1. initially bare TiN(111), ending in Ti, then modified (N replaced by 3 Cl: 1.1 per nm²), recoil ejection of Cl from the surface, kick along the outward normal to the Cl atom, which has 3 Cl-Ti bonds to the surface and is outermost, 0.93 nm² cell at 0 K, one trajectory after a recoil of 5.44 eV: r²SCAN molecular dynamics normal translational energy E<sub>n</sub> of Cl at time 9.78 fs 4.69 eV, normal translational energy E<sub>n</sub> of Cl at time 21.14 fs 3.46 eV, normal translational energy E<sub>n</sub> of Cl at time 34.5 fs 2.44 eV, normal translational energy E<sub>n</sub> of Cl at time 47.62 fs 1.80 eV, normal translational energy E<sub>n</sub> of Cl at time 64.46 fs 1.29 eV, normal translational energy E<sub>n</sub> of Cl at time 86.91 fs 0.96 eV